Compound & Symmetry & Case & Functional & Remark & Result & lab value \\
\hline
Ti$_{5}$Ge$_{3}$ & No. 69 & - & vdW-DF-C09 & - & near-Fermi-level density of states (DOS, window half-width ≈ 0.4 eV) 1.052 states/eV per atom & - \\
ordered Sn$_{0.5}$Si$_{0.125}$Ge$_{0.375}$ & No. 156 & - & OFR2 & doubtful: it includes the strain energy of another functional's geometry & E$_{form}$ 0.05 eV atom⁻¹ & - \\
AlN (aluminum nitride) & No. 216 & palladium replacing aluminum (Pd$_{\mathrm{Al}}$), 1 in 27 & PET-OMat-S (machine-learned potential) & - & ΔE$_{sub}$ 7.09 eV & - \\
Ni$_{2}$PO$_{5}$ & No. 70 & carbon replacing phosphorus (C$_{\mathrm{P}}$), 1 in 4 & vdW-DF-cx & - & near-Fermi-level density of states (DOS, window half-width ≈ 0.4 eV) 0.437 states/eV per atom; net spin magnetic moment per cell 0.003 Bohr magnetons; largest local magnetic moment (spin contribution) 1.099 Bohr magnetons & - \\
Ti$_{2}$Al$_{2}$GeO$_{9}$ & No. 12 & - & r2SCAN+D3(BJ) & - & E$_{form}$ -2.80 eV atom⁻¹ & - \\
Al$_{2}$YLaO$_{6}$ & No. 44 & - & DFT-PBEsol & - & conduction-band effective mass 0.78 m₀ & - \\
Ag2In2TeS3 & C2 & - & PET-MAD-S 1.6 (machine-learned potential) & - & E$_{form}$ -0.52 eV atom⁻¹ & - \\
Sr2SnO4 & P42/ncm & Ru substituting for Sn, 1 in 4 & DFT-HSE06 & - & computed gap between the highest occupied and lowest unoccupied levels 2.006 eV; net spin magnetic moment per cell 2 Bohr magnetons; largest local magnetic moment (spin contribution) 1.304 Bohr magnetons & - \\
NbOBr$_{2}$ (niobium oxide dibromide) & No. 5 & - & HISS & - & computed direct gap E$_{g}$,dir 2.507 eV & - \\
Ni$_{5}$ZrAs & No. 123 & tin replacing arsenic (Sn$_{\mathrm{As}}$), 1 in 4 & HISS & - & near-Fermi-level density of states (DOS, window half-width ≈ 0.4 eV) 0.255 states/eV per atom & - \\
ordered In$_{0.5}$Al$_{0.5}$S & No. 2 & - & AM05 & - & mean atomic volume 24.6 Å³ per atom & - \\
YPo & No. 225 & - & r2SCAN+rVV10 & - & E$_{form}$ -1.15 eV atom⁻¹ & - \\
Ru$_{6}$CaP$_{4}$ & No. 187 & neutral nitrogen at an interstitial site (N$_{\mathrm{i}}$), 33-atom cell, from the pure elements & PET-MAD-S 1.6 (machine-learned potential) & - & formation energy 1.59 eV & - \\
(001) VCa$_{3}$N$_{3}$ surface & No. 63 & 5.0 Å film & DFT-r2SCAN & - & VBM depth below vacuum 2.98 eV & - \\
AlIr$_{2}$Ta$_{2}$Sb & No. 122 & - & DFT (LDA) & doubtful: it includes the strain energy of another functional's geometry & E$_{form}$ -0.58 eV atom⁻¹ & - \\
MoTa$_{2}$N$_{3}$ & No. 26 & neutral nitrogen vacancy (V$_{\mathrm{N}}$) (next to 5 Ta), 24-atom cell, from the pure elements & DFT-PBEsol & - & formation energy 3.29 eV & - \\
CdTa$_{5}$S$_{12}$ & No. 157 & middle pair & r2SCAN+D3(BJ) & - & near-Fermi-level density of states (DOS, window half-width ≈ 0.4 eV) 0.320 states/eV per atom & - \\
In$_{2}$PdHf$_{6}$ & No. 189 & tin replacing indium (Sn$_{\mathrm{In}}$), 1 in 6 & DFT-r2SCAN & - & near-Fermi-level density of states (DOS, window half-width ≈ 0.4 eV) 0.811 states/eV per atom & - \\
L12 ZrPt3 & Pm-3m & (111) surface, 4.6 Å film & EAM (force field) & - & surface formation energy 1.77 J m-2 & - \\
(100) AlNi$_{7}$ surface & No. 139 & 3.5 Å film & DFT-HSE06 & - & computed E$_{g}$ 0.00 eV & - \\
ZnLi$_{2}$SiS$_{4}$ & No. 5 & - & DFT-PBEsol & - & computed E$_{g}$ 3.25 eV & ZnLi2SiS4 (orthorhombic): band gap = 3.9 eV \\
(100) ordered Ta$_{0.125}$Nb$_{0.875}$ surface & No. 139 & 11.6 Å film & DFT-r2SCAN & - & computed E$_{g}$ 0.00 eV & - \\
Sc5Co4Cu & P4/mmm & (110) surface, 4.3 Å film & PET-OMat-S (machine-learned potential) & - & surface formation energy 1.31 J m-2 & - \\
KCaBiI6 & P312 & - & r2SCAN+D3(BJ)+SOC & doubtful: it includes the strain energy of another functional's geometry & E$_{form}$ -1.41 eV atom⁻¹ & - \\